Computed values

Q: What does r²SCAN with spin–orbit coupling give for ZrSb(PO4)3 in R3c?
A: The valence spin splitting is 0.00 meV and the conduction spin splitting is 0.00 meV.

Q: What does r²SCAN give for Rb2TeF7 in C2/c?
A: The energy of formation is -2.5 eV/atom.

Task: estimate the r²SCAN result for VFeNiRu in Pmmm.
Answer: electrons per atom (filled shells, V 3d) 3.9, band centre from the Fermi level (filled shells, V 3d) -2.33 eV, electrons per atom (filled shells, Fe 3d) 6.6, band centre from the Fermi level (filled shells, Fe 3d) -3.00 eV, electrons per atom (filled shells, Ni 3d) 8.8 and band centre from the Fermi level (filled shells, Ni 3d) -2.07 eV

Task: estimate the r²SCAN result for Li4CaB10O16(OH)4 in Pnc2.
Answer: distance to the next valence band 0.00 eV